| Formula | Symmetry | System | Theory | Remark | Result |
|---|---|---|---|---|---|
| In2CoSc3 | P4/mmm | biaxially strained by +1.2% in the (110) plane | BEEF-vdW | doubtful | spin polarisation near the Fermi level -6.22 % |
| ScWN3 | Ama2 | on the lattice of YWN3 | GW (G₀W₀@HSE06) | - | computed band gap 2.2 eV |
| SnHg2SiAs4 | I-4 | - | LDA | without LO-TO splitting | top optical phonon 363 cm-1 |
| CaO2 | Pna21 | - | r2SCAN | - | longest distance from Ca to its first shell of neighbours 2.448 Å |
| In5P2AsSb2 | R3m | - | HSE06 | - | computed band gap 0.0 eV |
| BeRb4As2 | R-3m | - | PBEsol | - | elastic constant C13 6.46 GPa; elastic constant C33 38.37 GPa; elastic constant C44 4.16 GPa; Poisson's ratio (Hill average) 0.302; longitudinal speed of sound in a polycrystal 2.789 km/s; transverse speed of sound in a polycrystal 1.486 km/s |
| Ru4Mo3W | P-6m2 | - | HISS | - | computed band gap 0.0 eV |
| Ga2AlNAs2 | Imm2 | under uniaxial strain of +2.25% in the [100] direction, other dimensions fixed | SevenNet-l3i5 (machine-learned potential) | without LO-TO splitting | top optical phonon 412 cm-1 |